Computed values

amorphous InGaZnO4 generated with a cooling rate of 270 K/ps, In atom (neighbours O at 2.09, 2.15, 2.17 and 2.19 Å; nearest metal Zn at 2.97 Å; 2.38 Å from the defect) at an O vacancy holding one H (charge 0; as H on metal; the missing O was bonded to 1 In, 1 Ga and 2 Zn; nearest metals Ga at 1.8 Å, Zn at 1.9 Å, Zn at 2.2 Å, In at 2.4 Å and Zn at 3.4 Å) by r2SCAN (remark: not checked against measurements; a learned potential made the glass; it may ionize in a larger cell; this method's Ga and In couplings were 30 to 70% too small in two measured radicals; the isotropic part lacks core polarization; this form is never the stable one in HSE06) -> ¹¹⁵In hyperfine tensor average (Axx + Ayy + Azz)/3 1450 MHz, principal hyperfine parameter Aii of ¹¹⁵In (smallest in magnitude) 1410 MHz, middle eigenvalue of the In-115 hyperfine matrix (ordered by magnitude) 1414 MHz, ¹¹⁵In HFCC (largest-magnitude principal component) 1527 MHz